First-principles data

Compound & Symmetry & System & Method & Remark & Result \\
\hline
As$_{2}$GeK$_{2}$ & Ibam & - & PET-OMAD-S (machine-learned potential) & without LO-TO splitting & highest phonon wavenumber at q = 0 (without LO–TO splitting) 264 cm⁻¹ \\
Hf$_{2}$N$_{3}$Nb & Cmcm & - & PET-OMAD-S (machine-learned potential) & - & average volume per atom 11.1 A^3/atom \\
ordered CdSe$_{0.25}$Te$_{0.75}$ & Cm & +2.4% biaxial strain in the (100) plane, other dimensions held & Stillinger-Weber (force field) & - & energy difference ΔE with respect to the unstrained lattice 12.02 meV per atom; average in-plane stress (σ$_{xx}$ + σ$_{yy}$)/2 (tensile > 0) 2.384 GPa \\
TaNbN2 & P-6m2 & - & PET-OMat-S (machine-learned potential) & - & average volume per atom 11.0 A^3/atom \\